Simulation summary

In<sub>2</sub>AsSb in P-4m2, tetragonal
functional: r²SCAN+D3(BJ)
bulk elastic modulus: 52 GPa

Fe<sub>10</sub>LaTm<sub>4</sub>Si<sub>10</sub> in I4/mmm, tetragonal
functional: GGA-PBE
volume: 15.0 Å³/atom

TiTaC2 in Pmmn, +2.4% uniaxial strain along [100], other dimensions held
functional: r²SCAN
average nearest-neighbor distance: 2.203 angstrom
minimum first-shell distance around Ta: 2.203 angstrom
longest Ta–X distance (X = first-shell neighbor): 2.252 angstrom

GaInSe<sub>2</sub> in P6<sub>3</sub>mc, hexagonal
functional: vdW-DF-cx
volume: 26.8 Å³/atom

cadmium selenide, two-dimensional structure
functional: HSE03
ionization potential: 5.40 eV

VTaSe<sub>5</sub> in I4mm, tetragonal
functional: PBE+U
magnetization M: 0.18 μB/atom

MoNbSe4 in P-6m2, -1.6% biaxial strain in the (0001) plane
functional: PBE+D3(BJ)
mean density of states in a window of roughly ±0.2 eV centred on E<sub>F</sub>: 0.466 states/eV per atom
strain energy per atom: 7.226 meV/atom
average in-plane normal stress (+ tensile, − compressive): -3.450 GPa

TaTiSe<sub>4</sub> in P-3m1, trigonal
functional: rev-vdW-DF2
mean density of states in a window of roughly ±0.2 eV centred on E<sub>F</sub>: 0.468 states/eV per atom

SnZrHfSe<sub>6</sub>, two-dimensional structure
functional: GGA-PBEsol
mean in-plane stiffness (2D Young's modulus): 52.04 N/m

MnMgSb<sub>2</sub> in P4/nmm, tetragonal
functional: PET-OMat-S (machine-learned potential)
ΔH<sub>f</sub>: 0.00 eV per atom

lithium auride in R-3m, rhombohedral
functional: PET-MAD-S 1.6 (machine-learned potential)
relative energy E<sub>rel</sub> (reference: P2/m structure): 60.13 meV/atom

Hf3ZrO8 in Pm-3m
functional: GGA-PBEsol
m<sub>h</sub>* (harmonic average over directions): 0.708 mₑ

AlCuTa in Amm2, orthorhombic, at 2 GPa
functional: r²SCAN
lattice constant a: 8.001 angstrom
unit-cell parameter b: 5.014 angstrom
c-axis length: 8.494 angstrom
D<sub>calc</sub>: 10.58 g/cm³
average nearest-neighbor distance: 2.545 angstrom
minimum first-shell distance around Ta: 2.837 angstrom

MgCdZnO3 in Cm, +3% uniaxial strain along [001]
functional: HSE06@PBE
calculated direct gap E<sub>g</sub>,dir: 2.379 eV

Pb<sub>5</sub>SSe<sub>2</sub>Te<sub>2</sub> in Imm2, orthorhombic
functional: GGA-PBEsol
ΔH<sub>f</sub>: -0.45 eV per atom

ZrMoN2 in R-3m
functional: GGA-PBE
volume: 11.1 Å³/atom

CuIr in P-6m2, hexagonal, +1.5% biaxial strain in the (0001) plane
functional: GGA-PBE
lowest zone-center optical phonon frequency (negative if imaginary): 108.3 cm⁻¹

NiCoSi<sub>4</sub> in C2/m, monoclinic, +2% biaxial strain in the (001) plane
functional: DFT-LDA
remark: doubtful: the average over energy may be far from the value at the Fermi level itself, and can even change the other way
mean density of states in a window of roughly ±0.4 eV centred on E<sub>F</sub>: 0.193 states/eV per atom

V<sub>2</sub>Ti<sub>2</sub>CN in C2/m, monoclinic, +0.5% biaxial strain in the (001) plane
functional: r²SCAN
mean density of states in a window of roughly ±0.4 eV centred on E<sub>F</sub>: 0.607 states/eV per atom
strain energy per atom: 0.816 meV/atom
average in-plane normal stress (+ tensile, − compressive): 2.341 GPa

SbAgSn<sub>2</sub>Al<sub>2</sub> in P-6m2, hexagonal, at 1.5 GPa
functional: GGA-PBE
ΔV/V<sub>0</sub>: -2.513 %

Bi<sub>5</sub>SbTe<sub>9</sub>, two-dimensional structure, +1% biaxial strain in its plane
functional: GGA-PBEsol
ionization potential: 5.31 eV

rutile tin dioxide in P4<sub>2</sub>/mnm, tetragonal, +1% biaxial strain in the (001) plane
functional: GGA-PBE
remark: without LO-TO splitting
maximum zone-center phonon frequency (no LO-TO splitting): 690 cm⁻¹
experiment: unstrained SnO2 (rutile, P42/mnm): highest zone-centre phonon = 782 cm⁻¹ (single crystal, B2g, Raman active)

W<sub>2</sub>O<sub>3</sub>S<sub>3</sub> in Cmmm, orthorhombic
functional: GGA-PBEsol
remark: doubtful: the average over energy may be far from the value at the Fermi level itself, and can even change the other way
mean density of states in a window of roughly ±0.2 eV centred on E<sub>F</sub>: 0.290 states/eV per atom

Cu<sub>2</sub>NiCo in Pmm2, orthorhombic, +0.5% uniaxial strain along [001]
functional: GGA-PBEsol
mean density of states in a window of roughly ±0.2 eV centred on E<sub>F</sub>: 1.065 states/eV per atom
mean Fermi velocity ⟨v<sub>F</sub>⟩: 2.457 10⁵ m/s
spin polarization near E<sub>F</sub>: -62.97 %
largest local spin magnetic moment μ<sub>spin</sub>: 1.661 μ_B